| Formula | Space group | experimental value | Theory | Bulk modulus B0 [GPa] |
|---|---|---|---|---|
| Rb2HfO3 | Cmc21, no. 36 | - | r2SCAN | 36 |
| La4BiSe3 | Pm-3m | - | r2SCAN+rVV10 | 68 |
| Rb2BaSnTe4 | P21/c, no. 14 | - | r2SCAN+rVV10 | 17 |
| NaCoO2 | Pna21 | - | r2SCAN+U | 49 |
| MgSiO3 | Pbca, no. 61 | bulk modulus 104 GPa (enstatite, adiabatic) | r2SCAN | 109 |
| KNaLiAs | R3m, no. 160 | - | PBEsol | 14 |
| NiGaAlO4 | P4122, no. 91 | - | r2SCAN+U+rVV10 | 225 |
| Cd2GaAsS2 | P3m1, no. 156 | - | r2SCAN+rVV10 | 66 |
| BaCu2GeSe4 | P3121 | - | r2SCAN+rVV10 | 54 |
| half-Heusler NbCoGe | - | - | r2SCAN | 195 |
| ZrPtBe | Pnma, no. 62 | - | r2SCAN | 169 |
| La5Ge3N | P4/ncc | - | PBEsol | 51 |